Calculated properties

According to r²SCAN+D3(BJ), Y4VP2Se (space group P2/m) has an average DOS within approximately ±0.2 eV of the Fermi level of 0.440 states/eV per atom, a spin polarisation near the Fermi level of 22.77 % and a largest atomic spin magnetic moment of 3.123 μ_B.